Computed values

r²SCAN predicts that a Zn atom (bonded to 4 O; 2.28 Å from the defect) at an O vacancy holding one H (charge +1; as H on metal; the missing O was bonded to 5 Zn; nearest metals Zn at 1.9 Å, Zn at 2.3 Å, Zn at 2.3 Å, Zn at 2.4 Å and Zn at 2.7 Å) in amorphous gallium zinc oxide with an atomic Ga:Zn ratio of 1:5 (remark: not checked against measurements; a learned potential made the glass; without the cell's charged background, about 0.2 eV higher per unit of positive charge; with the core hole its sign may differ) has an initial-state chemical shift of the Zn 1s binding energy from its mean in the defect-free film of 0.37 eV and a Zn 1s binding energy shift in the initial-state approximation, relative to the same atom without the defect of -0.03 eV.